Task: estimate the r²SCAN result for interstitial H in amorphous Sn-Zn oxide (Sn:Zn = 1:1) (charge -1, with H bonded to Zn at 1.74 Å, Sn at 1.77 Å, and 2.40 Å from the nearest O) (remark: a learned potential made the glass; this method's wavenumbers just missed their lab check).
Answer: ω<sub>max</sub> of H (harmonic) 1921 cm^-1 and Q<sub>B</sub>(H) -0.45 e